DFT results

compound, space group, functional, hull distance [meV per atom], mass per unit volume [g/cm3]
Co2F16Sr5, Ccce, r2SCAN+U, 2, 4.20